According to r2SCAN on r2SCAN+rVV10 geometries, a surface Co atom (bonded to 9 Co, and to Cl of the adsorbate; 0.1 Å above the adsorbate-free surface's top heavy atom; one of 6 alike) beside reacted AlMeCl2 (split into CH3Al (on Co) and 2 × Cl (on Co)) on bare Co(0001) surface (adsorbed at a surface density of 1.19 × 10¹⁴ per cm²) (remark: other products may be lower) has a Bader charge of Co (ground state) of 0.13 e, a Bader charge of Co (with the core hole, counting its charge) of 0.01 e, a local spin moment of Co (ground state) of 1.86 μB and a local spin moment of Co (with the core hole) of 0.52 μB.

According to r²SCAN, cobalt interstitial migration in CZr in Fm-3m has a Bader charge of Co (in the lowest state) of 0.25 e, a magnetic moment of Co (in the lowest state) of 1.45 μB, a relaxation volume (in the lowest state) of 15.9 Å³, a shortest Co-C distance (in the lowest state) of 2.02 Å and a shortest Co-Zr distance (in the lowest state) of 2.32 Å.

According to r²SCAN, the Co interstitial defect in hydrogenated a-C with 36 at.% H (for q = 0, averaged over cells with only the lowest-energy site of each counted) (remark: the glass is a bond-switching model; charge or spin leaves the guest in some cells) has a Bader charge of Co of 0.73 e and a net spin moment of 1 μB.